Calculated properties

According to DFT (PBEsol), the HgCd₂S₂Se(010) surface (Imm2) (8.4 Å film) has an electron affinity of 4.55 eV.
At the DFT (r2SCAN) level, Ag₈Pd (I4/mmm) shows a lattice constant a of 8.642 Å and a lattice constant c of 4.089 Å.
According to SevenNet-0 (machine-learned potential), La3IrO7 (Cmcm) has a formation energy of -2.68 eV per atom.
According to DFT (PBEsol), Zr₃PbSr₂F₁₈ (Immm) (remark: doubtful: two programs disagree under PBEsol) has an electron effective mass of 3.25 electron masses.
At the DFT (PBEsol) level, Zr6Co6Li2Ni (Immm) shows a volume of 14.9 Å³ per atom.
According to hybrid DFT (HSE06), a (101)-cut slab of Bi₂PdLa (about 8 Å thick (on the ordered crystal's own axes), with Sb for the outermost Bi) has a work function of 4.32 eV.
According to DFT (PBEsol), PtCo (P4/nmm) has a lattice constant a of 2.673 Å, a lattice constant c of 7.225 Å, a density of 16.34 g/cm³, a mean distance to the nearest neighbour of 2.521 Å and a shortest distance between two atoms of 2.438 Å. Measurements on PtCo (P4/mmm) find a density of 15.5 g/cm³ (equiatomic permanent-magnet alloy).
According to DFT (r2SCAN), a neutral scandium antisite on the yttrium site (Sc_{Y}) in InPd₄Sc₂Y (R3̄m) (32-atom cell, from the pure elements) has a formation energy of -0.25 eV.
According to DFT (r2SCAN), Ti substituting for Mg in MgBi2O6 (P42/mnm) (1 in 4) has a lattice constant a of 4.860 Å, a lattice constant c of 9.875 Å, a mean distance from the doped site to its 6 nearest neighbours of 1.987 Å and a change in volume per atom of 1.883 %.
At the hybrid DFT (HSE06) level, the Zn₃HgS₃Te(112̄0) surface (P3m1) (6.0 Å film) shows a surface energy of 0.23 J/m².
According to B1WC, Ga₃AlCd₄As₄S₄ (R3m) has a calculated band gap of 1.55 eV.
At the hybrid DFT (HSE06) level, Mg substituting for Pb in galena (PbS) (Fm-3m) (12.5% Mg) shows a calculated widest gap near the Fermi level of 0.776 eV and a calculated gap between filled and empty levels of 0.776 eV. Experiment gives undoped PbS (cubic, Fm-3m) a band gap of 0.41 eV (298 K).
According to DFT (r2SCAN), LuNbO4 (C2/m) has a volume of 14.8 Å³ per atom.
According to hybrid DFT (HSE06), Bi₃AsSe₃ (P2₁/m) has a calculated widest gap near the Fermi level of 0.833 eV and a calculated gap between filled and empty levels of 0.833 eV.
According to DFT (PBEsol), the (001) surface of HfCo4Ge6 (I-42m) (4.3 Å film) has a surface energy of 1.68 J/m².
At the DFT (r2SCAN) level, the Pt₂Fe₂V(110) surface (C2/m) (9.5 Å film) (remark: doubtful) shows a work function of 4.73 eV.
At the PET-OMat-S (machine-learned potential) level, RhGeTe (Pbca) shows a volume of 20.2 Å³ per atom.
At the PET-OMat-S (machine-learned potential) level, InAl₂Cu₂Ni₂ (Amm2) shows a shear modulus (Hill average) of 34.10 GPa, a Young's modulus (Hill average) of 94.00 GPa, a highest zone-centre vibration of the computed cell of 309.1 cm⁻¹, an energy of mixing from Ni2Cu2Al3 and Ni2Cu2In3 in the I4mm structure of 45.64 meV/atom, a Poisson's ratio (Hill average) of 0.378 and a longitudinal speed of sound in a polycrystal of 4.889 km/s.
At the hybrid DFT (HSE06) level, Au substituting for Pt (13-fold site) in Mg5Pt6Al (Immm) (1 in 12) (remark: doubtful: it includes the strain energy of another functional's geometry) shows a substitution energy of 1.13 eV.
According to DFT (r2SCAN), a nickel atom occupying an iron lattice site (Ni_{Fe}) (site 1 of 2) in Fe₃O₄ (Amm2) (1 in 18) has a lattice constant a of 9.852 Å, a lattice constant b of 2.794 Å, a lattice constant c of 9.799 Å and a change in volume per atom of 0.273 %.
According to hybrid DFT (HSE06), KRb4AuO2Te (P4/mmm) has a formation energy of -1.04 eV per atom.
At the DFT (r2SCAN) level, the heazlewoodite-type Ni₃Se₂(0001) surface (9.5 Å film) shows a mean distance to the nearest neighbour of 2.340 Å, a distance between the film's outermost nuclei of 8.418 Å and a shortest distance between two atoms of 2.313 Å.
At the DFT (PBEsol) level, the Sn₂Cu₃Ni₆Sb(101̄0) surface (P3̄m1) (7.2 Å film) shows a work function of 4.70 eV.
According to N12, Hf₃Ca₂O₈ (C2/m) (remark: doubtful) has a hole mass (harmonic mean over directions) of 2.121 m_e.